We ran rev-vdW-DF2//r²SCAN+rVV10 on an inhibitor layer of HCOOH (bound by HCOOH → CHO2* + ½ H2) on Mo(110) (clean surface) (supercell area of 1.54 nm²) (remark: r2SCAN+rVV10 missed its lab check on layers' densities and losses) and found that its coverage-dependent reaction energy per added molecule (5.2 to 6.5 molecules per nm²) is -1.92 eV.
When the O_i-Ge_Si associate in alpha-quartz SiO2 (q = 0) is calculated with DFT-r2SCAN (remark: such values missed their lab check), the Si 2p BE(defective) − BE(pristine), initial state only, single atom, higher-valued of 2 kinds of site at 3.6 Å from the defect centre is 0.05 eV, the initial-state ΔBE(Si 2p) vs. defect-free crystal (single atom at r = 3.8 Å from defect center) is -0.02 eV and the initial-state ΔBE(O 1s) vs. defect-free crystal (single atom at r = 3.9 Å from defect center) is -0.02 eV.
We ran RPBE//rev-vdW-DF2 on SiBr2I2(ads) → SiBrI2(ads) + Br(ads) on Si-terminated TaSi2(10-12) (remark: not checked against measurements) and found that its reaction energy for separately adsorbed reactants and products is -1.16 eV.
When the surface step AlH(N(CH3)2)* → AlH* + N(CH3)2* on the Al/Ni-terminated NiAl(110) surface is calculated with r²SCAN+rVV10//rev-vdW-DF2 (remark: the same calculation in rev-vdW-DF2 missed its lab check), the E_a from the adsorbed reactant is 1.01 eV.
When the dissociation of gaseous FeCl2(CO)2⁻ into FeCl2(CO)⁻ and CO is calculated with ωB97M-V//ωB97X-D3(BJ) (remark: not checked against measurements), the E_diss at 0 K is 0.59 eV.
We ran rev-vdW-DF2//r²SCAN+rVV10 on the reaction O-H* + HfCl4 → O-HfCl3* + HCl at a full inhibitor layer of acetylacetone (enol) (bound by Hacac + OH* → C5H7O2* + H2O; 3.0 per nm²) on hydroxylated m-ZrO2(-111) slab carrying 4.5 bridging OH per nm² (supercell area of 1.33 nm²) (remark: not checked against measurements) and found that its E(separated products) − E(separated reactants) is -0.61 eV.
When an N atom (bonded to 2 C and Hf, and to Ru of the surface; one of 3 alike) of intact adsorbed Hf(NMe2)4 on bare Ru(0001) slab (surface coverage 0.99 nm⁻²) is calculated with RPBE ΔSCF on r²SCAN+rVV10 geometries (remark: its lab check passed, but had no case like this), the N 1s XPS peak position on a Fermi-referenced binding-energy scale calibrated with one measured line is 398.70 eV.
We ran r²SCAN-D4//ωB97X-D3(BJ) on the gas-phase dissociative ionization e⁻ + Cu(acac)(PH3) → Cu(PH3) + acac⁺ (rearranged) + 2 e⁻ (acac: acetylacetonato) (remark: not checked against measurements) and found that its thermochemical threshold at 0 K is 12.80 eV.
When the V_Si-Mg_Si associate in 4H-SiC in P63mc, #186 (4H polytype, charge +1, spin 3/2, on the quasi-cubic site of Si and the quasi-cubic site of Si, about C1 symmetry, nucleus: Si with 4 C at 1.86 to 1.88 Å, 1.86 Å from the atom with the most spin) is calculated with DFT-HSE06 (remark: a state with opposed spins is lower; the ground state is unsure), the integrated spin magnetization in the atom's Voronoi volume is 0.014 electrons, the s-projected spin magnetization within the atom's PAW sphere is -0.003 electrons, the p-projected spin magnetization within the atom's PAW sphere is -0.007 electrons and the d-orbital spin population in the atom's PAW sphere is 0.012 electrons.
We ran DFT-HSE06 on the point defect F_i in CuAu-ordered GaAlAs2 in P-4m2, #115 (alloy with an ordered atomic arrangement) (remark: a lower state may be missing; this method missed its lab check) and found that its (+/−) thermodynamic transition level above the valence band edge is 0.21 eV and its (+/−) thermodynamic transition level below the conduction band edge is 1.64 eV.
When the removal of one surface atom as HfF4(g) on hydroxylated monoclinic HfO2(001), with 7.6 bridging OH per nm², after replacing 5.7 OH per nm² by F (cell area 1.05 nm²) is calculated with rev-vdW-DF2//r²SCAN+rVV10 (remark: not checked against measurements; an upper bound), the E_rem, lowest value among the sites found, any ligands sourced from the surface is 5.30 eV.
When the reaction CH3F* → CH3* + F* on Al-terminated γ-TiAl(110) is calculated with r²SCAN+rVV10//rev-vdW-DF2 (remark: the same calculation in rev-vdW-DF2 missed its lab check; the energy of spin polarization is rev-vdW-DF2's; the program warned about an electronic state; the slab's lower magnetic state isn't used), the E_a from the adsorbed reactant is 0.68 eV and the transition-state energy relative to the gas-phase reactant is 0.35 eV.
When a freestanding (01-12)-oriented α-Al2O3 (corundum structure, R-3c) film 8 cation layers thick (orientation given for a 4.8 × 4.8 × 13.0 Å bulk cell, each surface carrying 2 adsorbed H2O per 24 Å²) is calculated with r²SCAN+rVV10 (remark: not checked against measurements), the mean bond length in cation plane 1 from each surface, averaged over both sides is 1.901 Å, the mean bond length in cation plane 2 from each surface, averaged over both sides is 1.901 Å, the mean bond length in cation plane 3 from each surface, averaged over both sides is 1.898 Å and the mean bond length in cation plane 4 from each surface, averaged over both sides is 1.899 Å.
We ran RPBE ΔSCF on r²SCAN+rVV10 geometries on a Cl atom (bonded to Ti) of intact adsorbed TiCl4 on bare NiSi (010) substrate (Pnma axes, b < a, c) (surface coverage 0.89 nm⁻²) (remark: its lab check passed, but had no case like this; the thin slab distorts; the surface is metastable, as it has a lower form; may be in another magnetic state; at best metastable, as a reacted form is lower) and found that its Cl 2p3/2 XPS peak position on a Fermi-referenced binding-energy scale calibrated with one measured line is 198.23 eV.
When an O atom (bonded to 3 In; 3.22 Å from the defect) at interstitial H (charge +1; as a hydroxyl; nearest metals In at 2.8 Å, In at 2.8 Å, Ga at 2.8 Å, In at 2.9 Å and Ga at 2.9 Å) in amorphous InGaZnO4 with a low mass density of 4.75 g cm⁻³ is calculated with HSE06 on r²SCAN geometries (remark: such values missed their lab check; a learned potential made the glass), the electric quadrupole coupling constant C_Q of the O-17 nucleus is 6.13 MHz.
When a Ga atom (neighbours O at 1.86, 1.93, 1.96 and 2.06 Å; H at 1.76 and 2.15 Å; nearest metal Zn at 2.86 Å; 1.76 Å from the defect) at an O vacancy holding two H (charge 0; as two H on metals; the missing O was bonded to 2 In and 1 Ga; nearest metals In at 1.8 Å, Ga at 1.8 Å, In at 2.3 Å, Ga at 3.1 Å and Ga at 3.2 Å) in a-InGaZnO (In:Ga:Zn = 1:3:2) is calculated with LAK ΔSCF on r²SCAN geometries (remark: not checked against measurements; a learned potential made the glass), the Ga 2p core-level binding energy shift relative to the Ga average in the defect-free film is 0.50 eV.
We ran RPBE on the a fault with a vector of about [0.43 -0.36 0.5], which began as the Al-rich antiphase boundary on (2 1 0) with displacement vector 1/2[1 -1 1] in CsCl-type IrAl (remark: not checked against measurements; it slid to another displacement vector as it relaxed) and found that its specific energy of the antiphase boundary, referenced to an elemental aluminum reservoir is 0.581 J/m2.
We ran r²SCAN+rVV10 on EtCOOH adsorbed on bare Ir(111) (non-dissociative adsorption, θ = 0.98 nm⁻²) (remark: this method missed its lab check) and found that its adsorbate binding energy E_b (more negative = stronger binding) is -1.06 eV.
We ran DFT-r2SCAN on CaNi4Sn2 in I4/mcm (r2SCAN structure) and found that its Sharvin conductance per unit area through the (001) plane is 0.579 ×10¹⁵ S/m², its Sharvin conductance per unit area through the (100) plane is 0.379 ×10¹⁵ S/m², its Sharvin conductance per unit area through the (110) plane is 0.369 ×10¹⁵ S/m², its Sharvin conductance per unit area through the (101) plane is 0.519 ×10¹⁵ S/m² and its Sharvin conductance per unit area through the (111) plane is 0.472 ×10¹⁵ S/m².
When gaseous WF2⁻ (anion of: tungsten difluoride) is calculated with ωB97M-V//ωB97X-D3(BJ) (remark: a ground state's spin is unsure), the ground-state multiplicity is 4.
When gaseous Mo(CF3)Cl5 (name: pentachloro(trifluoromethyl)molybdenum) is calculated with B2GP-PLYP-D3(BJ)//ωB97X-D3(BJ) (remark: not checked against measurements), the ionization energy without geometry relaxation is 10.30 eV, the IP_ad (cation rearranges during geometry optimization) is 7.38 eV, the vertical first electron affinity is 3.90 eV, the adiabatic electron affinity (EA_a) is 4.26 eV and the anion vertical electron detachment energy (VEDE) is 4.32 eV.
We ran harmonic transition-state theory on r²SCAN+rVV10//rev-vdW-DF2 on the reaction Rh(CH3CH(CH2)CH3)(PF3)2* → Rh(CH3C(CH2)CH3)(PF3)2* + H* on Al/Rh-terminated RhAl(110) (remark: the same calculation in rev-vdW-DF2 missed its lab check on barriers; a bond is so stretched that an adsorbate may be little more than its pieces; further bonds break past the saddle) and found that its log10(k_rev/s⁻¹) at 300 °C, per site at unit coverages is 4.0.
When orthorhombic (oIII, Pca2_1) Hf0.5Zr0.5O2 with 1.56% of its oxygen sites left vacant without charge compensation ((111)-oriented film, ε = 0% (biaxial), one Hf16Zr16O63 special quasirandom structure, monodomain, x1 along the long cell axis, x3 along P referenced to fluorite) is calculated with DFT-r2SCAN (remark: not checked against measurements), the elastic stiffness coefficient c11 (Voigt notation) is 370 GPa, the elastic stiffness coefficient c22 (Voigt notation) is 395 GPa, the elastic stiffness coefficient c33 (Voigt notation) is 379 GPa, the elastic stiffness coefficient c23 (Voigt notation) is 126 GPa, the elastic stiffness coefficient c13 (Voigt notation) is 107 GPa and the elastic stiffness coefficient c12 (Voigt notation) is 143 GPa.
We ran rev-vdW-DF2 on CH3C(CH3)NH2_ads on rhodium (111) (remark: this method missed its lab check) and found that its formation energy w.r.t. CH4(g) + NH3(g) + H2(g) is 1.05 eV.
We ran a collision-limit estimate on PBE0-D3(BJ) on the gas-phase reaction AlBr3(NHMe2) → AlBr3 + HNMe2 (remark: not checked against measurements) and found that its upper limit of log10 k∞ (k∞ in s⁻¹) at 200 °C is -0.7, its upper limit of log10 k∞ (k∞ in s⁻¹) at 300 °C is 2.7 and its upper limit of log10 k∞ (k∞ in s⁻¹) at 400 °C is 5.0.
When gaseous Pd(OAc)⁻ (rearranged, anion of: (acetato)palladium) is calculated with ωB97M-V//ωB97X-D3(BJ), the ground-state multiplicity is 1.
When the point defect Al_i in diamond cubic Si (charge +2, spin 1/2, about Td symmetry, nucleus: Si with 4 Si at 2.36 to 2.43 Å and 1 Al at 2.77 Å, 2.77 Å from the atom with the most spin, mean of 6 alike) is calculated with DFT-HSE06 (remark: the isotropic part lacks core polarization), the ²⁹Si A-tensor principal component of least magnitude is -22.7 MHz, the intermediate-magnitude principal value of the ²⁹Si hyperfine tensor is -23.6 MHz and the largest-magnitude principal component of A(²⁹Si) is -26.2 MHz.
When one Pd atom on free-standing monolayer h-BN with a single B vacancy whose 3 rim atoms are replaced by O (where it lands) is calculated with r²SCAN+rVV10 (remark: this method missed its lab check), the magnitude of z relative to the sheet midplane is 2.08 Å.